amorphous SiO2 with 4.1 OH per 100 Å² of surface, W(CO)6 adsorbed on a full inhibitor layer of (dimethylamino)trimethylsilane (bound by SiMe3(NMe2) + H* → SiC3H9* + C2H7N; 2.8 per nm²), less one molecule per cell,, supercell area of 1.45 nm² by transition-state theory on rev-vdW-DF2//r2SCAN+rVV10 (remark: not checked against measurements; one patch of a glass that a learned potential made; the slab has a lower form; with estimated vibrations) => Arrhenius activation energy of molecular desorption at 250 °C 0.39 eV, log10 of the molecular desorption rate constant in s⁻¹ at 150 °C 11.8, log10 of the molecular desorption rate constant in s⁻¹ at 250 °C 12.8
bare (0001) face of ruthenium, tetrakis(dimethylamido)hafnium adsorbed on a full inhibitor layer of 1,2,4-triazole (bound by triazole → C2H3N3*; 3.8 per nm²), less one molecule per cell,, supercell area of 1.57 nm² by transition-state theory on r2SCAN+rVV10 (remark: not checked against measurements; it binds more strongly between the inhibitors; with estimated vibrations) => Arrhenius activation energy of molecular desorption at 250 °C 0.94 eV, log10(A_des / s⁻¹) for molecular desorption at 250 °C 19.1, log10 of the molecular desorption rate constant in s⁻¹ at 150 °C 7.8, log10 of the molecular desorption rate constant in s⁻¹ at 250 °C 10.0, log10 of the molecular desorption rate constant in s⁻¹ at 350 °C 11.4